{"formula": "gas-phase IrF6 + In(CH3)3 ligand-exchange product complex before dissociation into Ir(CH3)F5 and In(CH3)2F", "case": "quartet spin state", "xc": "ωB97X-D3(BJ)", "fragment spin population of reactant 1": 2.03}
{"formula": "gas-phase RhHCl2 + BH3 ligand-exchange product complex before dissociation into RhH2Cl and BH2Cl", "case": "2S+1 = 3", "xc": "ωB97X-D3(BJ)", "fragment spin population of reactant 1": 1.80}
{"formula": "transition state for gas-phase abstraction from Al(CH3)3 by atomic oxygen to give Al(CH2)(CH3)2 and OH", "case": "triplet channel", "xc": "ωB97X-D3(BJ)", "fragment spin population of reactant 1": 1.40}